DFT results

1. hydroxylated monoclinic HfO2(-111), with 2.3 terminal OH and 2.3 bridging OH per nm², MoCl5 adsorbed, 1.31 nm² cell: r2SCAN+rVV10 (remark: includes a rearrangement of the surface) d(Mo_ads–O_surf), shortest 1.80 Å, d(Cl_ads–Hf_surf), shortest 2.57 Å, d(Cl_ads–H_surf), shortest 2.39 Å, maximum relative elongation of the molecule's Mo–Cl bonds on adsorption 17 %, net Bader charge of the adsorbed molecule -0.45 e